Crystal, Space group, System, Theory, Remark, Energy of formation [eV per atom], experimental value
LiLaS2, #166, -, HSE06, -, -2.00, -
Rb2HfCl4Br2, #12, -, rSCAN, doubtful: it includes the strain energy of another functional's geometry, -2.17, -
ScZn5, #191, -, MACE-MPA-0 (machine-learned potential), -, -0.21, -
Co3PtCu3, #160, -, PBEsol, -, 0.14, -
InSn2, #139, -, MACE-MPA-0 (machine-learned potential), doubtful: it relaxed to a cell whose proportions differ from the given one's by over 8%, 0.02, -
Y4PdPtAl2, #25, -, r2SCAN-L, doubtful: it includes the strain energy of another functional's geometry, -0.76, -
dicalcium stannate, #139, -, PBEsol, -, -2.45, -
Mn3Cr3Ge2, #155, -, PBEsol, -, -0.14, -
ordered Sn0.75Si0.25, #122, -, rVV10, doubtful: it includes the strain energy of another functional's geometry, 0.22, -
Rb2CaH4, #139, -, LDA, doubtful: it includes the strain energy of another functional's geometry, -0.45, -
ZrRuCuAl, #216, -, MACE-MPA-0 (machine-learned potential), -, -0.43, -
BaCaHgP2, #1, P1 atomic arrangement with 64% mixed pairs, r2SCAN, -, -0.95, -
CuGaSeTe, #160, -, r2SCAN, -, -0.35, -
SmCoSi, #129, -, mBEEF, doubtful: it includes the strain energy of another functional's geometry, -0.50, -
Co2NiIr2Al5, #2, -, SOGGA, doubtful: it includes the strain energy of another functional's geometry, -0.73, -
ordered In0.8Ga0.2P0.2Sb0.8, #44, -, HSE06, doubtful: it includes the strain energy of another functional's geometry, -0.22, -
MgAg2SnSe4, I-42m, -, r2SCAN, -, -0.58, -
SrPdZnAsSb, #129, -, vdW-DF, doubtful: it includes the strain energy of another functional's geometry, -0.58, -
Ba4AsTe2I, #139, -, LAK, -, -1.84, -
Sc2NiAlO6, #146, -, PBEsol, -, -2.71, -
TiRhCoTl, #216, -, PBEsol, -, -0.19, -
HfVSn2S8, P3m1, spins ferromagnetic, OFR2, doubtful: it includes the strain energy of another functional's geometry, -0.88, -
ordered In1.5Ga0.5PBi, #38, -, LDA, doubtful: it includes the strain energy of another functional's geometry, 0.00, -
BaPbIrGe2, #107, -, LDA, -, -0.48, -
Sn3Sb6Te11Se, #8, -, r2SCAN+rVV10, -, -0.18, -
ScCu2Zn, #221, -, LDA, doubtful: it includes the strain energy of another functional's geometry, -0.19, -
Co2CuAl, #123, -, PBEsol, -, -0.15, -
IrRuRh4Ni2Al8, #44, -, PBEsol, -, -0.89, -
LaCu3O4, Pm-3n, -, MS1, doubtful: it includes the strain energy of another functional's geometry, -1.46, -
MgPd4Ag4, I4/mmm, -, vdW-DF2, doubtful: it includes the strain energy of another functional's geometry, -0.12, -
Be2Hg3SSe4, #119, -, LDA, doubtful: it includes the strain energy of another functional's geometry, -0.39, -
tungsten monocarbide, #129, -, HSE06, doubtful: it includes the strain energy of another functional's geometry, 0.31, "WC (P-6m2): formation enthalpy = -39 kJ/mol, or -0.2 eV/atom (298 K)"